Simulation summary

compound, symmetry, method, result
trigonal Li2Y2Cu2P3, P-3m1, "a learned potential, on a structure that the potential relaxed and DFT didn't", "MLIP-relaxed volume (no DFT relaxation) 16.35 Å3/atom; MLFF formation energy E_form of the MLFF-optimised structure without DFT re-optimisation -1.070 eV per atom; energy relative to competing phases from a machine-learning potential, on a geometry optimized with the potential but not with DFT 27 meV per atom"
+0.5% strained H–Si(O)(O)–O–Si–F surface dimer, -, PBE, strain and steric energy penalty 0.29 eV per dimer; ionization energy 5.31 eV
"GaP grown in a hydrogen ambient (10^0 bar, 845 °C, anion share 0.75) with Mg at a doping level of 10^16.95 cm⁻³ and given a post-growth anneal at 550 °C", -, r2SCAN, common logarithm of the number of holes per cubic centimeter 16.93; acceptor level measured from the valence-band edge 0.0392 eV; chemical-potential supersaturation -0.779 eV
Ge grown at 700 °C and doped with Ga to 10^20.41 cm⁻³, -, "HSE (25% exact exchange in Si, 33% in Ge) defect energies in mass action", log₁₀ solid solubility (cm⁻³) 20.56
tetragonal Rh6SiAsP, I4mm, PBEsol, volume 14.4 Å3/atom
orthorhombic RuIrP, Pnma, PBEsol, volume 13.5 Å3/atom
orthorhombic Ba4BeZnP4, I222, r2SCAN+rVV10, mass density 4.54 g/cm3; ΔE vs. competing phases 8 meV per atom; cohesive energy per atom 3.95 eV per atom
(010) triclinic Cs2Nb2O5S surface, P-1, r2SCAN+rVV10, surface energy γ 0.28 J m-2